Computed values

Compound & Space group & Case & Functional & Remark & Result \\
\hline
H$_{2}$SO$_{4}$-induced splitting of MoO$_{2}$(OH)-OMoO$_{2}$OH (MoO$_{3}$ model cluster) at its Mo–O bond under aqueous conditions & - & 3 further explicit waters, etchant at 1 mol/L, its parts already together, a path on which the metal first binds the new group & r²SCAN-D4/SMD//B3LYP-D4 & this method missed its lab check; includes the metal's uptake of water; the metal may hold too few waters; forms with a further bridge, which can be much lower, were left out & Gibbs energy change ΔG for forming the prereaction complex from the separated reactants at 25 °C 2.7 kJ/mol; ΔG of TS1 for Mo-O bond formation at 25 °C with respect to the separate reactants 30.2 kJ/mol; G(intermediate) − G(separated reactants) at 25 °C (bond intact, new non-aqua ligand on the metal) -11.2 kJ/mol; product-complex free energy at 25 °C, referenced to the free reactants 30.7 kJ/mol \\
single Mo adatom on the Cu(111) surface whose outermost layer is one-quarter Sb & - & - & GGA-PBEsol & the same calculation in r2SCAN+rVV10 missed its lab check on metal adatoms; functionals disagree on its spin; the added element's arrangement is assumed & adatom binding energy relative to the free atom (negative = bound) -3.080 eV \\
CoSi (cobalt monosilicide) & No. 198 & migration of the oxygen interstitial, under 1 bar each of H2O and H2, as if the solution stayed dilute and no compound formed & r²SCAN + harmonic transition-state theory & not checked against measurements & base-10 logarithm of the permeability in atoms per meter per second at 100 °C -42.2; base-10 logarithm of the permeability in atoms per meter per second at 400 °C -14.4; base-10 logarithm of the permeability in atoms per meter per second at 800 °C -1.4 \\
amorphous In-Ga-Zn oxide (In:Ga:Zn = 4:2:3) & - & O atom (bonded to 2 In, 1 Ga and 1 Zn; 3.40 Å from the defect) at interstitial H (charge -1; as H on metal; nearest metals In at 1.7 Å, In at 2.1 Å, Zn at 2.9 Å, Ga at 3.0 Å and In at 3.1 Å) & HSE06 on r²SCAN geometries & such values missed their lab check; a learned potential made the glass; usually not the lowest form at this charge & ¹⁷O quadrupolar coupling constant C_Q -2.61 MHz \\